Al₂GaTe₃ (space group C2/m, #12)
functional: GGA-PBEsol
ΔE_f: -0.25 eV/atom

CuGe₂Hg₂Na₃S₈ (space group C2, #5)
functional: r²SCAN
ΔE_f: -0.64 eV/atom

N₂YZr (space group R-3m, #166)
functional: GGA-PBEsol
ΔE_f: -1.93 eV/atom

BiGeTe₃ (space group P-31m, #162)
functional: r²SCAN
remark: doubtful: it includes the strain energy of another functional's geometry
ΔE_f: -0.20 eV/atom

Ba₃NaP (space group P6₃/mmc, #194)
functional: GGA-PBEsol
ΔE_f: -0.47 eV/atom

ordered Sn₀.₅Ge₀.₅ (space group P6₃/mmc, #194)
functional: HSE
remark: doubtful: it includes the strain energy of another functional's geometry
ΔE_f: 0.04 eV/atom

Co₇Rh₅ (space group P3m1, #156)
functional: TM
remark: doubtful: it includes the strain energy of another functional's geometry
ΔE_f: 0.07 eV/atom

V2CrS6 (space group C2/m)
functional: GAM
remark: doubtful: it includes the strain energy of another functional's geometry
ΔE_f: -0.34 eV/atom

AgBiCl₆Cs (space group C2, #5)
functional: HSE
remark: doubtful: it includes the strain energy of another functional's geometry
ΔE_f: -1.05 eV/atom

In₃IrLa₃Sn₂ (space group P-62m, #189)
functional: r2SCAN+SOC
ΔE_f: -0.81 eV/atom

Rb2MoCl4Br2 (space group I4/mmm)
functional: optPBE-vdW
remark: doubtful: it includes the strain energy of another functional's geometry
ΔE_f: -1.59 eV/atom

As₂GaIn₆Sb₅ (space group R3m, #160)
functional: r²SCAN
ΔE_f: -0.24 eV/atom